{"formula": "Pb6S3SeTe2", "sg": "C2/m", "case": "(100) in-plane biaxial strain of +0.5%", "xc": "LDA", "atomic volume [A^3/atom]": 27}
{"formula": "AgCu", "sg": "P4/mmm", "case": "uniaxially strained by +1.5% along [001]", "xc": "GGA-PBEsol", "D(E) averaged from about 0.2 eV below to about 0.2 eV above EF [states/eV per atom]": 0.280, "average Fermi velocity [10⁵ m/s]": 10.07}
{"formula": "AuAg9In2", "sg": "Cmmm", "xc": "r²SCAN", "atomic volume [A^3/atom]": 18}
{"formula": "CuGaSi", "sg": "F-43m", "xc": "GGA-PBE", "lattice constant a [Å]": 5.812, "ρ [g cm⁻³]": 5.459, "avg. NN distance rNN [Å]": 2.517}
{"formula": "K2SiBrI5", "sg": "I4mm", "xc": "r²SCAN", "remark": "doubtful", "mh* (harmonic average over directions) [m_e]": 0.811}
{"formula": "In3PAsSb", "sg": "Imm2", "case": "(001) in-plane biaxial strain of +1.5%", "xc": "PBEsol+D3", "strain energy Es [meV atom⁻¹]": 2.701, "average in-plane normal stress (+ tensile, − compressive) [GPa]": 0.946}
{"formula": "CdInAlO4", "sg": "Imma", "case": "+4.5% biaxial strain parallel to (001), zero out-of-plane strain", "xc": "GGA-PBE", "effective mass of electrons [m_e]": 0.18}
{"formula": "Co2AlNi", "sg": "P-6m2", "xc": "RPBE", "D(E) averaged from about 0.2 eV below to about 0.2 eV above EF [states/eV per atom]": 1.148, "average Fermi velocity [10⁵ m/s]": 1.914, "spin polarisation in the vicinity of the Fermi level [%]": -64.65, "maximum local spin moment [μB]": 1.496}
{"formula": "B2 CuPd", "xc": "GGA-PBEsol", "average Fermi velocity [10⁵ m/s]": 3.686}
{"formula": "Cd2HgTe3", "sg": "I-4m2", "xc": "PET-OMat-S+D3(BJ) (machine-learned potential)", "G_VRH [GPa]": 10.04, "isotropic Young's modulus in the Voigt–Reuss–Hill (VRH) scheme [GPa]": 27.67, "elastic constant C11 [GPa]": 56.06, "elastic constant C12 [GPa]": 23.61, "elastic constant C13 [GPa]": 34.40, "elastic constant C33 [GPa]": 44.46}
{"formula": "CrAsO4", "sg": "I-4", "xc": "r²SCAN", "E_f [eV per atom]": -1.5, "observed": "CrAsO4 (phase not stated): formation enthalpy -1062.1 kJ/mol (298.15 K)"}
{"formula": "NaAgS", "sg": "Pnma", "case": "P = 8 GPa", "xc": "GGA-PBE", "remark": "doubtful: the gap is so narrow that the bands may be inverted", "mh* (harmonic average over directions) [m_e]": 0.190}
{"formula": "ZrMoSi4", "sg": "F222", "xc": "GGA-PBEsol", "E_f [eV per atom]": -0.6}
{"formula": "Ta3VO8", "sg": "P2/m", "xc": "r²SCAN", "calculated energy band gap [eV]": 0.0}
{"formula": "C", "sg": "Fd-3m", "case": "+1.5% biaxial strain in the (111) plane", "xc": "GW (G0W0@PBE)", "calculated minimum direct energy gap [eV]": 7.051, "observed": "unstrained C (diamond, Fd-3m): smallest direct gap 7.12 eV (single crystal, 133 K, reflectance)"}
{"formula": "MoWO6", "sg": "P4mm", "case": "+1.5% biaxial strain in the (001) plane", "xc": "PET-MAD-S 1.6 (machine-learned potential)", "atomic volume [A^3/atom]": 14}
{"formula": "Ge2Si3O10", "sg": "C2", "xc": "GGA-PBEsol", "effective mass of electrons [m_e]": 0.70}
{"formula": "CdSnPAs", "sg": "R3m", "xc": "GGA-PBEsol", "remark": "doubtful: differences from other cells or methods may come from unequal k-meshes, smearings or other settings", "lowest q = 0 optical phonon frequency ν_opt (minus sign if imaginary) [cm^-1]": 43.78}
{"formula": "Mg2GeTiO6", "sg": "P4/mmm", "xc": "rigid-ion Morse (force field)", "remark": "without LO-TO splitting", "top zone-centre optical mode [cm^-1]": 825}
{"formula": "CaMnSiO4", "sg": "Pnma", "xc": "r²SCAN", "maximum local spin moment [μB]": 4.550}
{"formula": "PbCuO2", "sg": "P4/nmm", "case": "(001) in-plane biaxial strain of +0.8%", "xc": "rev-vdW-DF2", "lattice constant a [Å]": 3.893, "length of lattice vector c [Å]": 8.475, "ρ [g cm⁻³]": 7.829, "avg. NN distance rNN [Å]": 2.066, "shortest bond length from Pb to its first coordination sphere [Å]": 2.325, "longest Pb bond length in the first coordination shell [Å]": 2.325}
{"formula": "AuBr", "case": "two-dimensional crystal, biaxial strain ε∥ = -1%", "xc": "SevenNet-l3i5 (machine-learned potential)", "remark": "doubtful: it relaxed to a cell whose proportions differ from the given one's by over 8%", "strain energy Es [meV atom⁻¹]": 0.546, "mean in-plane 2D stress (positive = tensile) [N/m]": -0.187}
{"formula": "In2AlGaO6", "sg": "R3", "case": "-3% biaxial strain in the (0001) plane", "xc": "HSE06@PBE", "calculated minimum direct energy gap [eV]": 3.766}
{"formula": "PtPdSi2", "sg": "Pmc21", "xc": "AM05", "calculated energy band gap [eV]": 0.0}